{"formula": "GeSi₃Sn₂", "sg": "P3m1, No. 156", "case": "neutral Siᵢ defect, cell size N_atoms = 24", "xc": "PBEsol", "density of states within about 0.4 eV of the Fermi energy [states/eV per atom]": 0.193}
{"formula": "Al₂NbRu", "sg": "I4̄m2, No. 119", "xc": "PBEsol", "bulk modulus B [GPa]": 182}